Computed values

indium gallium zinc oxide (InGaZnO<sub>4</sub>), lattice O atom given an initial recoil energy, Ga/Zn-ordered layered cell with b shortest and c longest, coordinated by 2 Ga and 2 Zn, 182-atom cell, 0 K, kick direction [0.08 1 0.03], 40° off the closest bond direction, missing the O atom 3.2 Å downrange by 0.6 Å
functional: r2SCAN molecular dynamics
remark: this method missed its lab check in oxides; may be off, as a trajectory didn't conserve energy well; may depend on the k-points and the cell's size
displacement threshold T<sub>d</sub> for residual damage of any type: 16.4 eV
threshold displacement energy for Frenkel pair formation (not necessarily involving the struck atom): 16.4 eV

Si<sub>2</sub>N<sub>2</sub>O, lattice Si atom given an initial recoil energy, sinoite, lattice a > b > c, PKA coordinated by 3 N + 1 O, 200 atoms, T = 0 K, launched ≈3° off a bond line, directed away from the bonded atom, 68° off the direction to a bonded neighbour, 81° off c, its line missing the N atom 0.7 Å ahead by 1.6 Å
functional: r2SCAN molecular dynamics
remark: this method missed its lab check in oxides
displacement threshold T<sub>d</sub> for residual damage of any type: 41.0 eV
threshold displacement energy for Frenkel pair formation (not necessarily involving the struck atom): 41.0 eV

indium phosphide (InP) (F-43m, no. 216), lattice P atom given an initial recoil energy, 144-atom cell, T = 0 K, struck atom bound to 4 In atoms, initial momentum tilted about 3° from [110] and 33° from the direction of a bonding partner, P atom 4.2 Å forward along the recoil axis at a lateral offset of 0.2 Å
functional: r2SCAN molecular dynamics
remark: not checked against measurements; may be off, as a trajectory didn't conserve energy well
displacement threshold T<sub>d</sub> for residual damage of any type: 16.4 eV
threshold displacement energy for Frenkel pair formation (not necessarily involving the struck atom): 16.4 eV

BN (F-43m, no. 216), lattice B atom given an initial recoil energy, 184-atom cell, T = 0 K, struck atom bound to 4 N atoms, initial momentum tilted about 3° from [111] and 3° from the direction of a bonding partner, N atom 1.6 Å forward along the recoil axis at a lateral offset of 0.1 Å
functional: RPBE molecular dynamics
remark: not checked against measurements
displacement threshold T<sub>d</sub> for residual damage of any type: 34.2 eV

hafnium oxide (HfO<sub>2</sub>), lattice O atom given an initial recoil energy, baddeleyite-type P2_1/c (a < b < c, β = 99°), 4-fold coordinated by Hf, 192 atoms, T = 0 K, PKA direction [-0.2 -0.29 -1], 33° from the direction toward a bonded neighbour, passing 0.9 Å from the O atom 2.5 Å ahead
functional: r2SCAN molecular dynamics
remark: this method missed its lab check in oxides
displacement threshold T<sub>d</sub> for residual damage of any type: 41.0 eV
threshold displacement energy for Frenkel pair formation (not necessarily involving the struck atom): 41.0 eV